{"formula": "YScS3", "sg": "Cmcm", "xc": "AM05", "remark": "doubtful: it includes the strain energy of another functional's geometry", "enthalpy of formation [eV/atom]": -2.09}